At the the learned potential PET-MAD (on structures that it relaxed and DFT didn't) level, beta-Li3N (P63/mmc) (ion: Li, by: vacancy) shows an activation energy for Li vacancy hopping (machine-learned force field) of 0.11 eV and a Li vacancy migration barrier for 3D diffusion (machine-learning potential) of 0.11 eV.
According to the learned potential PET-MAD (on structures that it relaxed and DFT didn't), Li2HfTeO6 (R3, #146) (ion: Li, by: vacancy) has an activation energy for Li vacancy hopping (machine-learned force field) of 1.42 eV and a Li vacancy migration barrier for 3D diffusion (machine-learning potential) of 1.49 eV.